DFT results

aluminium nitride, Ca_Al–Zn_Al center, charge -1, spin 1/2, about Cs symmetry, nucleus: Al with 4 N at 1.86 to 1.89 Å, 1.86 Å from the atom with the most spin, mean of 2 alike by HSE06 (remark: the isotropic part lacks core polarization) → isotropic ²⁷Al HFCC -28.2 MHz, b(²⁷Al) = (A_∥ − A_iso)/2 0.85 MHz
elementary step N2O* → N2* + O* on O-covered Mo(110) with 10.7 preadsorbed O atoms per nm², in-plane cell area 1.12 nm² by rev-vdW-DF2 (remark: the layer has a lower arrangement that the search missed; the layer rearranges into a higher form than its reference, and a lower one may exist) → breaking N-O bond distance at the TS 1.67 angstrom, imaginary frequency of the transition state (magnitude, rigid slab) 396 cm-1, Q_ads^TS (Bader, net) -1.51 e, E_ZPE(TS) − E_ZPE(IS) -0.04 eV
OH/H-terminated Si(100)-(2×1) (one of each per dimer, all OH on the same side of the dimer row), C atom (in a molecule with no bond to the surface; bonded to 3 H and C; one of 3 alike) of intact adsorbed NEt3, 0.85 nm⁻² coverage by r²SCAN+rVV10 (remark: the surface is metastable, as it has a lower form) → carbon–hydrogen bond length 1.09 angstrom, bond distance R(C–C) 1.52 angstrom, Δz above the uppermost heavy atom of the adsorbate-free surface 2.6 angstrom
clean (110) GaP, reaction H2O(g) → OH* + H* (dissociative adsorption; OH goes to the Ga atom and H to the P atom) at two bonded surface atoms (bare Ga and bare P), in-plane supercell area of 1.25 nm² by rev-vdW-DF2//r²SCAN+rVV10 (remark: r2SCAN+rVV10 missed its lab check on barriers) → barrier height ΔE‡ referenced to the adsorbed reactant state 1.46 eV, energy of the activated complex with the isolated reactants taken as zero 0.51 eV, backward energy barrier 1.19 eV